DFT results

When Ti5Co in Cmmm is calculated with PET-OMat-S (machine-learned potential), the bulk elastic modulus is 117 GPa. We ran MACE-MPA-0 (machine-learned potential) on Cu2HgSc2S5 in Cm, #8 and found that its bulk elastic modulus is 57 GPa. When K4LiCuAsP in Cm, #8 is calculated with PET-OMAD-S (machine-learned potential), the bulk elastic modulus is 19 GPa. When Mg4PdHg2 in R-3m, #166 (on the lattice of Mg4PdZn2) is calculated with MACE-MPA-0 (machine-learned potential), the bulk elastic modulus is 86 GPa. We ran PET-OMat-S (machine-learned potential) on Ba6MgCu in I4/mmm, #139 and found that its bulk elastic modulus is 11 GPa. When Cs2AgCoCl6 in P-3m1, #164 (on the lattice of Rb2AgCoCl6) is calculated with r²SCAN, the bulk elastic modulus is 15 GPa. We ran MACE-MPA-0 (machine-learned potential) on MgCdZn2O4 in I-42m, #121 and found that its bulk elastic modulus is 108 GPa. When Zr2RuNiBi2 in I-42d, #122 is calculated with HSE, the bulk elastic modulus is 132 GPa. We ran PET-MAD-S 1.6 (machine-learned potential) on KLaBr4 in P4/mmm and found that its bulk elastic modulus is 26 GPa. We ran PET-OMat-S (machine-learned potential) on Ga4Al3NAs6 in R3m and found that its bulk elastic modulus is 66 GPa. We ran MACE-MPA-0 (machine-learned potential) on CaPb3 in Pm-3m, #221 and found that its bulk elastic modulus is 36 GPa. When CuGe2As3 in Imm2, #44 is calculated with PET-OMat-S (machine-learned potential), the bulk elastic modulus is 61 GPa. We ran PET-OMat-S (machine-learned potential) on Sc8Ge4TeSe3 in R-3m, #166 (on the lattice of Sc8Si4TeSe3) and found that its bulk elastic modulus is 76 GPa. When CdZrN2 in I4_1/amd, #141 (on the lattice of MgZrN2) is calculated with GGA-PBEsol, the bulk elastic modulus is 315 GPa. When Ir3Pt4Cu in P4/mmm, #123 (on the lattice of Co3Pt4Cu) is calculated with GGA-PBEsol, the bulk elastic modulus is 464 GPa. When Ca2Ir4ZnGa3 in P-4m2, #115 is calculated with PET-OMAD-S (machine-learned potential), the bulk elastic modulus is 128 GPa.